{"formula": "hydroxylated monoclinic HfO2(-111), with 2.3 terminal OH, 2.3 bridging OH and 2.3 H2O per nm²", "case": "N atom (in C9H17N2Zr; bonded to 2 C and Zr; N-C 1.44 Å, N-Zr 2.08 Å) of the adsorbed product of the step O-H* + ZrCp(NMe2)3 → O-Zr(C5H5)(NMe2)2* + HNMe2, coverage 0.76 per nm²", "xc": "r2SCAN ΔSCF on r2SCAN+rVV10 geometries", "remark": "its lab check passed, but had no case like this; the product may have lower forms", "N 1s binding energy (referenced to the vacuum level of the adsorbate-free surface, calibrated to one measured line) [eV]": 402.29}
{"formula": "reaction Ru(Me-amd)2(CO)2* → Ru(Me-amd)2(CO)* + CO* on Ru(0001) precovered with 23.9 B per nm²", "case": "1.59 nm² cell, Me-amd: N,N'-dimethylacetamidinate", "xc": "r2SCAN+rVV10//rev-vdW-DF2", "remark": "the same calculation in rev-vdW-DF2 missed its lab check on clean surfaces' barriers; the surface itself rearranges; the barrier may be too high, as the path starts above the reactants' lowest state; the search may have missed a lower arrangement of the layer", "transition-state energy relative to the adsorbed reactant [eV]": 3.20}
{"formula": "MoC", "sg": "#187", "case": "vacancy-assisted Y migration, substitutional on the Mo site, paired with a Mo vacancy, chemical potentials limited by the elemental phases or spontaneous vacancy formation, competing compounds neglected", "xc": "RPBE on r2SCAN geometries", "remark": "the same calculation in r2SCAN missed its lab check; diffusion in real samples may be far faster", "Ea for diffusion, equilibrium cv, Mo-rich [eV]": 7.79, "Ea for diffusion, equilibrium cv, C-rich [eV]": 7.43}
{"formula": "w-AlN", "case": "Al-on-N antisite defect, spin-polarized, total moment 3 μB at charge state +1 and 2 μB at charge state 0", "xc": "DD-r2SCAN", "remark": "the carrier changes its orbital on the way; such barriers missed their lab check, and real ones can be far lower", "Marcus barrier for electron capture in charge state +1 [eV]": 0.94}